When the (101̄0) face of Ti₆In₂N (space group P3̄m1) (thickness t = 10.2 Å) is calculated with HSE12s, the calculated bandgap is 0.00 eV.